Crystal, Space group, Theory, Volume [Å³ per atom]
TaLi₅O₅, C2/m, r2SCAN+rVV10, 10